First-principles data

Compound  Space group  Theory  Result
Al$_3$Ni$_2$Ti$_3$  P$\bar{6}$2m  r²SCAN  Re(ε) at 633 nm -5.8; imaginary dielectric function ε$_2$(633 nm) 27
Sn$_5$Sb$_4$Se  I4/mmm  r2SCAN+rVV10  E$_f$ -0.1 eV per atom
C$_{12}$H$_{21}$NO$_4$  P1  r2SCAN+rVV10  carbon 2p occupation number per atom 2.8; occupied C 2p band centre relative to the VBM -4.25 eV; hydrogen 1s occupation number per atom 0.7; occupied H 1s band centre relative to the VBM -4.93 eV; oxygen 2p occupation number per atom 4.5; occupied O 2p band centre relative to the VBM -3.54 eV
Cu$_2$AgCsBr$_4$  I222  r2SCAN+rVV10  hole effective mass along b 1.4 mₑ; c-axis hole mass m$_h$,c 2.2 mₑ; a-axis hole mass m$_h$,a 3.3 mₑ
SrCr2O4  P21/m  r2SCAN+U  theoretical minimum direct energy gap 2.70 eV
AgCuBa  P$\bar{6}$m2  r²SCAN  imaginary dielectric function ε$_2$ (interband only) at 3 eV 6.9; imaginary dielectric function ε$_2$ (interband only) at 5 eV 3.9
Pr$_4$Na$_5$Si$_4$O$_{16}$F  I$\bar{4}$  r²SCAN  V$_{zz}$(Si) 0.99 ×10²¹ V/m²; EFG asymmetry parameter η at the Si site 0.32; V$_{zz}$(F) -2.87 ×10²¹ V/m²; EFG asymmetry parameter η at the F site 0.00
Te2O5  P21  r²SCAN  44 component of the elastic stiffness tensor in Voigt notation 30.7 GPa; 55 component of the elastic stiffness tensor in Voigt notation 21.4 GPa; 66 component of the elastic stiffness tensor in Voigt notation 112 GPa; 15 component of the elastic stiffness tensor in Voigt notation -9.4 GPa; 25 component of the elastic stiffness tensor in Voigt notation -7.8 GPa; 35 component of the elastic stiffness tensor in Voigt notation -14.6 GPa
C$_{12}$H$_{10}$CuN$_4$O$_4$  P2$_1$/c  HSE06  theoretical minimum direct energy gap 3.51 eV
C$_{26}$H$_{20}$CoN$_{10}$S$_2$  C2/m  r2SCAN+rVV10  electron m* (∥ a) 7.2 mₑ
ZrCs$_2$Br$_5$Cl  I4mm  r2SCAN+rVV10  valence-band hole effective mass within the ab plane 1.1 mₑ; c-axis hole mass m$_h$,c 8.9 mₑ
V2W3Mo  C2/m  r²SCAN  intensity reflection coefficient at 450 nm 55 %; intensity reflection coefficient at 550 nm 56 %; intensity reflection coefficient at 633 nm 59 %; intensity reflection coefficient at 650 nm 59 %
C$_5$H$_5$CuIN$_3$O$_2$  P2$_1$/c  r2SCAN+rVV10  VB1–VB2 splitting 0.00 eV
AlFePt$_2$  P4/mmm  r²SCAN  Fermi-level DOS projected onto Pt 5d orbitals (per eV per Pt atom) 0.14; Fermi-level DOS projected onto Fe 3d orbitals (per eV per Fe atom) 0.71; Fermi-level DOS projected onto Al 3p orbitals (per eV per Al atom) 0.14
Pd$_5$Si  C2/m  r²SCAN  C$_{abs}$/V of a small sphere in water (400–700 nm) 18 μm²/μm³; C$_{abs}$/V of a small sphere in water (700–1350 nm) 4.0 μm²/μm³
U$_3$CuO$_{10}$  P$\bar{1}$  r²SCAN  G-modulus 41.4 GPa; E-modulus 108 GPa; Poisson's ratio 0.31; density 7.56 g cm⁻³; bulk modulus B 84.1 GPa; universal anisotropy index A^U 3.2
Ga$_2$CuZr$_6$  P$\bar{6}$2m  r²SCAN  Fermi-level DOS projected onto Zr 4d orbitals (per eV per Zr atom) 1.16; Fermi-level DOS projected onto Cu 3d orbitals (per eV per Cu atom) 0.14; Fermi-level DOS projected onto Ga 4s orbitals (per eV per Ga atom) 0.020; Fermi-level DOS projected onto Ga 4p orbitals (per eV per Ga atom) 0.37
Ga$_4$Pt$_2$PdBa  R$\bar{3}$m  r²SCAN  plasma frequency 4.81 eV; root mean square (RMS) electron velocity on the Fermi surface 8.32 ×10⁵ m/s; ρλ 18.8 ×10⁻¹⁶ Ω m²; lowest plasma frequency ω$_p$ 2.33 eV; maximum plasma frequency 5.66 eV; ρ × λ (best axis) 13.9 ×10⁻¹⁶ Ω m²
Ti$_5$Si$_2$P  I4/mcm  r²SCAN  nearest-neighbour Si–Si distance 2.40 Å; shortest Ti–Si distance 2.52 Å; shortest Ti–P distance 2.66 Å
InIrSb  F$\bar{4}$3m  r²SCAN  imaginary dielectric function ε$_2$ (interband only) at 3 eV 9.9; imaginary dielectric function ε$_2$ (interband only) at 5 eV 8.3
HgRu$_4$Sc$_5$  P4/mmm  r²SCAN  cell volume per atom 17 Å^3/atom
Na5TlBr6  C2/m  r2SCAN+rVV10  hull distance 25 meV/atom; E$_{coh}$ per atom 3.04 eV per atom; density 4.00 g cm⁻³; SOC-corrected formation energy -1.618 eV per atom
Sn$_4$Au$_3$RhSr$_2$  P$\bar{4}$m2  r²SCAN  E$_f$ -0.6 eV per atom
Pd6AlSb  P4/mmm  HSE06  theoretical energy gap 0.0 eV